MoNi₄ (space group C2/m, #12) / PET-OMat-S (machine-learned potential) / Voigt–Reuss–Hill shear modulus 62.72 GPa / E_Hill 170.5 GPa / isotropic Poisson ratio (VRH) 0.359 / polycrystalline longitudinal sound velocity 5.571 km s⁻¹ / polycrystalline shear wave velocity 2.610 km s⁻¹ / Debye characteristic temperature from elastic data 382.8 K; vs expt.: Ni0.8Mo0.2 (alloy, Fm-3m): Young's modulus = 189 GPa (film, electrodeposited, 29 wt% Mo, about 6 nm grains, nanoindentation)
In₂MnMoO₆ (space group R3, #146) / PET-OMat-S (machine-learned potential) / Voigt–Reuss–Hill shear modulus 41.40 GPa / E_Hill 113.2 GPa / elastic modulus C11 225.5 GPa / elastic modulus C12 142.5 GPa / elastic modulus C13 96.81 GPa / elastic modulus C33 176.2 GPa
CoNi₂ (space group P3̄m1, #164) / EAM (force field) / Voigt–Reuss–Hill shear modulus 77.54 GPa / E_Hill 203.3 GPa / elastic modulus C11 310.6 GPa / elastic modulus C12 126.6 GPa / elastic modulus C13 101.7 GPa / elastic modulus C33 332.2 GPa
AlCNSi (space group P3m1, #156) / r2SCAN / Voigt–Reuss–Hill shear modulus 158.5 GPa / E_Hill 382.7 GPa / elastic modulus C11 471.5 GPa / elastic modulus C12 119.6 GPa / elastic modulus C13 79.61 GPa / elastic modulus C33 460.1 GPa
AsGa₂InP₂ (space group Imm2, #44) / PBEsol / Voigt–Reuss–Hill shear modulus 40.73 GPa / E_Hill 103.0 GPa / isotropic Poisson ratio (VRH) 0.265 / polycrystalline longitudinal sound velocity 5.156 km s⁻¹ / polycrystalline shear wave velocity 2.917 km s⁻¹ / Debye characteristic temperature from elastic data 341.5 K
Zr2N (space group P-3m1) / PET-OMAD-S (machine-learned potential) / Voigt–Reuss–Hill shear modulus 73.67 GPa / E_Hill 188.4 GPa / elastic modulus C11 271.1 GPa / elastic modulus C12 70.10 GPa / elastic modulus C13 79.49 GPa / elastic modulus C33 279.0 GPa
AgAu₅Ga₈Sr₂ (space group I4mm, #107) / MACE-MPA-0 (machine-learned potential) / Voigt–Reuss–Hill shear modulus 15.15 GPa / E_Hill 42.04 GPa / highest Gamma-point phonon wavenumber of the calculated cell 164.6 cm-1 / E_mix (ref. SrAg₃Ga₄ and SrAu₃Ga₄, both P4/mmm) -1.236 meV per atom / isotropic Poisson ratio (VRH) 0.387 / polycrystalline longitudinal sound velocity 3.058 km s⁻¹
AlBr₆GaPb (space group R3, #146) / LDA / Voigt–Reuss–Hill shear modulus 7.92 GPa / E_Hill 21.08 GPa / elastic modulus C11 35.14 GPa / elastic modulus C12 14.66 GPa / elastic modulus C13 13.10 GPa / elastic modulus C33 34.15 GPa
CuSiF6 (space group P-1) / PBEsol / Voigt–Reuss–Hill shear modulus 30.18 GPa / E_Hill 70.60 GPa / maximum spin magnetic moment on a single atom 0.756 μB / isotropic Poisson ratio (VRH) 0.170
Al₃Ca₂Ge₂PdSr (space group Amm2, #38) / MACE-MPA-0 (machine-learned potential) / Voigt–Reuss–Hill shear modulus 34.20 GPa / E_Hill 85.12 GPa / highest Gamma-point phonon wavenumber of the calculated cell 264.2 cm-1 / E_mix (ref. Ca₃PdAl₃Ge₂ and Sr₃PdAl₃Ge₂, both P6̄2m) 5.292 meV per atom / isotropic Poisson ratio (VRH) 0.244 / polycrystalline longitudinal sound velocity 4.881 km s⁻¹
Co₄CuNi (space group P3m1, #156) / EAM (force field) / Voigt–Reuss–Hill shear modulus 66.35 GPa / E_Hill 175.8 GPa / elastic modulus C11 263.6 GPa / elastic modulus C12 143.1 GPa / elastic modulus C13 97.31 GPa / elastic modulus C33 306.3 GPa
CsK₃Na₄Se₂Te₂ (space group I4mm, #107) / PBEsol / Voigt–Reuss–Hill shear modulus 10.04 GPa / E_Hill 25.69 GPa / highest Gamma-point phonon wavenumber of the calculated cell 210.8 cm-1 / E_mix (ref. K₂Na₂SeTe and Cs₂Na₂SeTe, both P4mm) 5.378 meV per atom / isotropic Poisson ratio (VRH) 0.280 / polycrystalline longitudinal sound velocity 3.189 km s⁻¹
GaHRbSb (space group P3m1, #156) / PET-OMAD-S (machine-learned potential) / Voigt–Reuss–Hill shear modulus 15.77 GPa / E_Hill 39.51 GPa / elastic modulus C11 64.94 GPa / elastic modulus C12 19.99 GPa / elastic modulus C13 14.52 GPa / elastic modulus C33 30.31 GPa
Co₄GaInY₄ (space group P4/m, #83) / PET-OMat-S (machine-learned potential) / Voigt–Reuss–Hill shear modulus 34.52 GPa / E_Hill 90.84 GPa / highest Gamma-point phonon wavenumber of the calculated cell 242.2 cm-1 / E_mix (ref. Y₂Co₂In and Y₂Co₂Ga, both P4/mbm) 0.485 meV per atom / isotropic Poisson ratio (VRH) 0.316 / polycrystalline longitudinal sound velocity 4.378 km s⁻¹
Cu3IrIn8 (space group Pm-3m) / PET-MAD-S 1.6 (machine-learned potential) / Voigt–Reuss–Hill shear modulus 29.70 GPa / E_Hill 78.82 GPa / highest Gamma-point phonon wavenumber of the calculated cell 167.1 cm-1 / E_mix (ref. IrIn₂ and CuIn₂, both Fm3̄m) -17.85 meV per atom / isotropic Poisson ratio (VRH) 0.327 / polycrystalline longitudinal sound velocity 3.668 km s⁻¹
Co₈Ti (space group I4/mmm, #139) / PET-OMat-S (machine-learned potential) / Voigt–Reuss–Hill shear modulus 80.06 GPa / E_Hill 209.1 GPa / elastic modulus C11 301.1 GPa / elastic modulus C12 90.06 GPa / elastic modulus C13 146.9 GPa / elastic modulus C33 244.4 GPa
Co₃Fe₆NiPt₂ (space group P4mm, #99) / SevenNet-0 (machine-learned potential) / Voigt–Reuss–Hill shear modulus 58.50 GPa / E_Hill 152.6 GPa / elastic modulus C11 197.8 GPa / elastic modulus C12 81.59 GPa / elastic modulus C13 107.0 GPa / elastic modulus C33 181.4 GPa
AlPd₂Sr (space group P6₃/mmc, #194) / PET-OMAD-S (machine-learned potential) / Voigt–Reuss–Hill shear modulus 26.86 GPa / E_Hill 69.76 GPa / elastic modulus C11 123.6 GPa / elastic modulus C12 58.70 GPa / elastic modulus C13 30.61 GPa / elastic modulus C33 68.18 GPa
B₂Fe₄Nb (space group Cmmm, #65) / MACE-MPA-0 (machine-learned potential) (remark: doubtful: it relaxed to a cell whose proportions differ from the given one's by over 8%) / Voigt–Reuss–Hill shear modulus 114.6 GPa / E_Hill 280.5 GPa / isotropic Poisson ratio (VRH) 0.224 / polycrystalline longitudinal sound velocity 6.416 km s⁻¹ / polycrystalline shear wave velocity 3.825 km s⁻¹ / Debye characteristic temperature from elastic data 580.5 K
SrFeRuO6 (space group P312) / r2SCAN / Voigt–Reuss–Hill shear modulus 47.29 GPa / E_Hill 124.4 GPa / maximum spin magnetic moment on a single atom 2.598 μB / E_mix (ref. SrRu₂O₆ and SrFe₂O₆, both P3̄1m) -13.22 meV per atom / isotropic Poisson ratio (VRH) 0.316 / polycrystalline longitudinal sound velocity 6.068 km s⁻¹
HfSb₃ (space group Cmcm, #63) / PET-OMat-S (machine-learned potential) / Voigt–Reuss–Hill shear modulus 33.81 GPa / E_Hill 89.18 GPa / highest Gamma-point phonon wavenumber of the calculated cell 166.0 cm-1 / isotropic Poisson ratio (VRH) 0.319 / polycrystalline longitudinal sound velocity 3.754 km s⁻¹ / polycrystalline shear wave velocity 1.936 km s⁻¹
CaLa₂O₂RhS₄ (space group P1̄, #2) / SevenNet-0 (machine-learned potential) / Voigt–Reuss–Hill shear modulus 23.38 GPa / E_Hill 62.46 GPa / highest Gamma-point phonon wavenumber of the calculated cell 414.7 cm-1 / isotropic Poisson ratio (VRH) 0.336 / polycrystalline longitudinal sound velocity 4.377 km s⁻¹ / polycrystalline shear wave velocity 2.177 km s⁻¹
Ca₂Ir₃V (space group P6₃/mmc, #194) / PET-OMAD-S (machine-learned potential) / Voigt–Reuss–Hill shear modulus 57.81 GPa / E_Hill 154.2 GPa / elastic modulus C11 269.0 GPa / elastic modulus C12 108.9 GPa / elastic modulus C13 100.7 GPa / elastic modulus C33 240.2 GPa
Cs2InBr2Cl3 (space group Fmm2) / PET-OMat-S+D3(BJ) (machine-learned potential) / Voigt–Reuss–Hill shear modulus 3.45 GPa / E_Hill 9.31 GPa / highest Gamma-point phonon wavenumber of the calculated cell 298.6 cm-1 / E_mix (ref. Cs₂InCl₅ and Cs₂InBr₅, both I4mm) 2.409 meV per atom / isotropic Poisson ratio (VRH) 0.349 / polycrystalline longitudinal sound velocity 2.061 km s⁻¹